DD-r2SCAN gives Sr on La's site in rhombohedral LaAlO3 (R-3c) (in its lowest form at each charge) (remark: rough, as the host's stress is far from linear; the supercell may bias an open shell's anisotropy; not checked against measurements) a slope of the formation energy with tensile biaxial strain in the (001) plane (charge +1, Fermi level at the valence band top) of -42 meV/%, a slope of the formation energy with tensile strain under uniaxial stress along [100] (charge +1, Fermi level at the valence band top, minimum over orientations) of -38 meV/% and a slope of the formation energy with tensile strain under uniaxial stress along [100] (charge +1, Fermi level at the valence band top, maximum over orientations) of 27 meV/%.

HSE06 hybrid DFT gives the Si$_{Hf}$-W$_{Hf}$ associate in monoclinic HfO$_2$ (in its lowest form at each charge) (remark: the supercell may bias an open shell's anisotropy; not checked against measurements) a slope of the formation energy with tensile biaxial strain in the (001) plane (charge +1, Fermi level at the valence band top) of 166 meV/% and a slope of the formation energy with tensile strain under uniaxial stress along [100] (charge +1, Fermi level at the valence band top) of 25 meV/%.

HSE06 hybrid DFT gives the F$_{O}$-La$_{Hf}$ associate in hafnon (HfSiO$_4$) (in its lowest form at each charge) (remark: the supercell may bias an open shell's anisotropy; not checked against measurements) a slope of the formation energy with tensile biaxial strain in the (001) plane (charge +1, Fermi level at the valence band top) of -288 meV/%, a slope of the formation energy with tensile strain under uniaxial stress along [100] (charge +1, Fermi level at the valence band top, minimum over orientations) of -164 meV/% and a slope of the formation energy with tensile strain under uniaxial stress along [100] (charge +1, Fermi level at the valence band top, maximum over orientations) of -110 meV/%.

DD-r2SCAN gives the Zr$_{Si}$-Zr$_{Si}$ associate in α-quartz SiO$_2$ (No. 154) (in its lowest form at each charge) (remark: the supercell may bias an open shell's anisotropy; depends on the cell's size; not checked against measurements) a slope of the formation energy with tensile biaxial strain in the (001) plane (charge +1, Fermi level at the valence band top) of -107 meV/%, a slope of the formation energy with tensile strain under uniaxial stress along [100] (charge +1, Fermi level at the valence band top, minimum over orientations) of -93 meV/% and a slope of the formation energy with tensile strain under uniaxial stress along [100] (charge +1, Fermi level at the valence band top, maximum over orientations) of -4 meV/%.

DD-r2SCAN predicts that the O$_{F}$-F$_{i}$ associate in CaF$_2$ (No. 225) (in its lowest form at each charge) (remark: the supercell may bias an open shell's anisotropy; not checked against measurements) has a slope of the formation energy with tensile biaxial strain in the (001) plane (charge -1, Fermi level at the valence band top) of -85 meV/%, a slope of the formation energy with tensile strain under uniaxial stress along [110] (charge -1, Fermi level at the valence band top, minimum over orientations) of -29 meV/% and a slope of the formation energy with tensile strain under uniaxial stress along [110] (charge -1, Fermi level at the valence band top, maximum over orientations) of -18 meV/%.

r2SCAN meta-GGA predicts that the Hf$_{Al}$-N$_{O}$ associate in alpha-Al$_2$O$_3$ (in its lowest form at each charge) (remark: the supercell may bias an open shell's anisotropy; not checked against measurements) has a slope of the formation energy with tensile biaxial strain in the (001) plane (charge -1, Fermi level at the valence band top) of -521 meV/%, a slope of the formation energy with tensile strain under uniaxial stress along [100] (charge -1, Fermi level at the valence band top, minimum over orientations) of -210 meV/% and a slope of the formation energy with tensile strain under uniaxial stress along [100] (charge -1, Fermi level at the valence band top, maximum over orientations) of -144 meV/%.

r2SCAN meta-GGA gives the Ga$_{Zr}$-Nb$_{Zr}$ associate in m-ZrO$_2$ (in its lowest form at each charge) (remark: the pair may not be bound; the supercell may bias an open shell's anisotropy; not checked against measurements) a slope of the formation energy with tensile biaxial strain in the (001) plane (charge -2, Fermi level at the valence band top) of 44 meV/% and a slope of the formation energy with tensile strain under uniaxial stress along [100] (charge -2, Fermi level at the valence band top) of -69 meV/%.